Calculated properties

Compound, Symmetry, System, Functional, Remark, Result, observed
Mn₄FeAl₅, "P4/mmm, No. 123", -, r2SCAN, -, G 73 GPa; Young's modulus of elasticity 178 GPa, -
CuZn₂GaTe₄, "I4̄2m, No. 121", -, "AMSET without the carriers' screening of phonons (r2SCAN's bands fitted to HSE06's, with spin-orbit coupling)", -, "AMSET-calculated hole mobility μ_h at 900 K 40 cm2/V·s; p-type PF_max (AMSET, 900 K) 26.1 μW/(cm K²); Seebeck coefficient calculated with AMSET at 900 K and a hole concentration of 10¹⁹ cm⁻³ 410 μV K⁻¹; figure of merit zT at 900 K and optimal hole doping, using an assumed value of κ_l 1.19; μ_h (AMSET, 900 K, second-best axis) 39 cm2/V·s; intrinsic hole–polar-phonon scattering rate at 900 K 77.8 per ps", -
GaNbO₄, "I4₁md, No. 109", -, r2SCAN+U, -, net spin moment 0.00 μB per atom, -
Hf3SiC, Cmcm, element: C, "r2SCAN, harmonic", -, 1D u_rms(C) at 298 K (r2SCAN) 0.063 Å, -
Zr₆MoZn₅, "Cmmm, No. 65", -, r2SCAN, -, hyperbolic bandwidth 0.00 eV; metric chroma (C*) 2; L* colour parameter 79; a* -1; b* value 2; smallest principal plasma frequency ħω_p 1.94 eV, -
RhBe, Pm-3m, -, r2SCAN, -, Raman scattering efficiency of the strongest peak above 50 cm⁻¹ 0.0 10⁻⁹ per cm and steradian; total Raman dS/dΩ (non-LO modes with ω > 50 cm⁻¹) 0.0 10⁻⁹ per cm and steradian; highest Γ-point phonon frequency without LO–TO splitting 427 cm-1, -
Al₂HfO₅, "Cmcm, No. 63", -, HSE06, -, calculated bandgap energy 6.82 eV, -
Cs₃SbS₃, "P2₁3, No. 198", -, r2SCAN+rVV10, -, static k value 8.5, -
Y₃Bi₂Te, "Immm, No. 71", -, "r2SCAN+rVV10, for the best-conducting or the mean polarisation", -, lowest plasmon excitation energy (polarization-averaged or polarized along the best-conducting direction) 1.02 eV, -
Zr₆CN₅, "C2/m, No. 12", -, r2SCAN, -, G 164 GPa; Young's modulus of elasticity 405 GPa, -
Ga₅As₃S₃, "Pmm2, No. 25", -, r2SCAN+rVV10, -, net spin moment 0.00 μB per atom, -
Mg₂HgSe₃, "Cc, No. 9", -, r2SCANh, without LO-TO splitting, ω_max(Γ) 300 cm-1, -
ε-Ag3Sn, Pmmn, -, anisotropic Eliashberg theory in r2SCAN, -, Tc within anisotropic Migdal-Eliashberg theory at the r2SCAN level 0.0 K, superconducting temperature = 1.36 K
KNi₃(PO₄)(P₂O₇), "P2₁/c, No. 14", -, r2SCAN+U, -, mass density 3.98 g/cm3; decomposition energy (negative if stable) -6 meV atom⁻¹, -
Sc2In, P63/mmc, -, r2SCAN, the magnetic order is undecided, largest atomic magnetic moment 0.42 μB; magnetisation μ_0M 0.16 T; spin polarization ratio at the Fermi energy (absolute value) 81 %; energy gain of the FM state over the most stable alternative spin configuration 1 meV per magnetic atom, -
Cu₂BeGeTe₄, "I4̄, No. 82", temperature: 300, HSE06, -, "largest principal value of the lattice thermal conductivity tensor at 300 K (HSE06, phonon BTE) 9.90 W/m-K; Tr(κ_L)/3 of the isotope-pure crystal at 300 K from the phonon Boltzmann equation with HSE06 10.08 W/m-K; fractional four-phonon scattering rate Γ_4/Γ_tot of heat-carrying phonons at 300 K from the HSE06 Boltzmann transport equation (BTE) 13.1 %; cutoff MFP giving half of the total lattice thermal conductivity at 300 K by the BTE with the HSE06 hybrid functional 152.2 nm; phonon thermal conductivity along a at 300 K from the BTE with HSE06 force constants 9.81 W/m-K; BTE-calculated LTC along the b axis at 300 K using HSE06 9.81 W/m-K", -